Cu_Sc at the Σ5 (310)[001] STGB in L1₂ Al3Sc, Sc substitutional site, 0.8 Å off the boundary plane, 1 solute/1.06 nm² by r²SCAN (remark: not checked against measurements; the solute relaxes over 1 Å off that site) => E_seg relative to a substitutional site in bulk Al3Sc (negative if bound) -1.01 eV